Crystal & Space group & Case & Functional & Remark & Result & experiment \\
\hline
Ge1 O8 Si2 Sn1 & P2 & - & GGA-PBEsol & - & mean Ge–neighbor distance (6 nearest neighbors) 1.900 angstrom; mean Si–neighbor distance (6 nearest neighbors) 1.823 angstrom & - \\
manganese monoselenide (MnSe) & R-3m & Sb-on-Mn substitution (SbMn), 1 in 14 & GGA-PBE & - & ΔE_sub 1.61 eV & - \\
In & - & (0001) film, about 8 Å thick, with Al for the outermost In & GGA-PBE & - & D(E) averaged from about 0.2 eV below to about 0.2 eV above EF 0.485 states/eV per atom & - \\
Co1 P1 W1(001) surface & Pnma & 13.4 Å film & LDA & - & vacuum work function 4.61 eV & - \\
Mg1 O8 Zn7 & P3m1 & P-on-O substitution (PO) (site 7 of 8), 1 in 24 & GGA-PBEsol & - & total spin moment ms of the cell 1 μB; highest spin magnetic moment among all atomic sites 0.249 μB & - \\
Al2 Ga1 In1 S6(010) surface & Cm & 5.5 Å film & GGA-PBEsol & - & specific surface energy 0.36 J m⁻² & - \\
Ga2AlNP2 & Imm2 & (100) surface, 7.2 Å film & GGA-PBEsol & - & ionisation energy 5.08 eV & - \\
Si6 Ta1 W2(001) surface & Fmmm & 6.9 Å film & LDA & doubtful: it includes the strain energy of another functional's geometry & specific surface energy 2.62 J m⁻² & - \\
Ga5 In1 N6 & Cm & neutral vacancy on the N sublattice (VN) (site 1 of 6), 36-atom cell & PBEsol+D3(BJ) & doubtful & total spin moment ms of the cell 0.333 μB; highest spin magnetic moment among all atomic sites 0.067 μB & - \\
PbSe & Cmcm & sheet, 1 layer & rev-vdW-DF2 & - & electron affinity χ 3.37 eV & PbSe (Fm-3m): electron affinity = 4.2 eV \\
Ge1 Si3 Sn2(11-20) surface & P3m1 & 8.4 Å film, hydrogen-capped & LDA & - & computed VBM–CBM gap 1.09 eV & - \\
stannite copper cadmium tin selenide & - & neutral Cd antisite on the Sn site (CdSn), 32-atom cell, from the pure elements & PBEsol+D3(BJ) & doubtful: it includes the strain energy of another functional's geometry & ΔEf 0.68 eV & - \\